Simulation summary

orthorhombic gadolinium aluminate
functional: HSEsol
formation energy per atom: -3.53 eV per atom
measured: formation enthalpy = -1785 kJ/mol (perovskite, 298 K)